Simulation summary

r²SCAN run on monoclinic CaGe2F6 (#15) finished: mean electron effective mass = 1.90 m_e
r²SCAN+rVV10 run on C11H12N2O2 (P21) finished: nearest neighbours (H–N) = 1.02 Å, nearest neighbours (C–H) = 1.08 Å, nearest neighbours (C–O) = 1.23 Å, nearest neighbours (C–C) = 1.39 Å
r²SCAN run on tetragonal SnAl4Zn3Ba2 (#115) finished: mean Bader basin volume (Ba) = 26.6 Å³, mean Bader basin volume (Zn) = 24.0 Å³, mean Bader basin volume (Al) = 18.7 Å³, mean Bader basin volume (Sn) = 33.0 Å³
r²SCAN + spin-orbit coupling run on triclinic SrSi7P10 (#1) finished: valence spin splitting = 0.00 meV, conduction spin splitting = 0.00 meV
r²SCAN shifted to the HSE06 gap run on Pr4SmN5 (I4) (remark: 4f levels left out) finished: theoretical onset above band gap = 0.01 eV, onset of direct absorption at 10 per μm = 1.32 eV, direct absorption at 589 nm = 26 per μm, efficiency of an ideal solar cell 0.5 μm thick by direct absorption = 22.6 %
r²SCAN run on La2InGa (P4/mmm) finished: elastic constant (C11) = 69.8 GPa, elastic constant (C12) = 43.5 GPa, elastic constant (C13) = 46.3 GPa, elastic constant (C33) = 67.0 GPa, elastic constant (C44) = 38.9 GPa, elastic constant (C66) = 41.3 GPa
r²SCAN+U run on triclinic NiCo2Mn3P6O24 (#1) finished: formation energy = -2.1 eV/atom
r²SCAN run on NaSr2AcO4 (P2/m) finished: electron density of states mass = 0.77 m_e, effective density of conduction states at 300 K = 1.7e+19 per cm³, distance to the next conduction band = 0.67 eV, hole mass = 1.2 m_e, hole density of states mass = 3.9 m_e, effective density of valence states at 300 K = 1.9e+20 per cm³